Calculations on an O atom (of a hydroxyl; neighbours Zn at 1.94 Å (which has 4 O), Zn at 2.13 Å (3 O), In at 2.17 Å (6 O); H at 0.972 Å; 0.97 Å from the defect) at interstitial H (charge -1; as a hydroxyl; nearest metals Zn at 2.4 Å, In at 2.5 Å, Zn at 2.5 Å, Zn at 2.9 Å and Ga at 3.1 Å) in amorphous InGaZnO4 of low density (4.75 g/cm³) with LAK on r²SCAN geometries (remark: such values missed their lab check; a learned potential made the glass; metals trap two of the electrons, and in HSE06 such forms are almost never as stable as charge +1) yield a ¹⁷O quadrupolar coupling constant C_Q of -6.44 MHz and an EFG asymmetry parameter η of 0.40.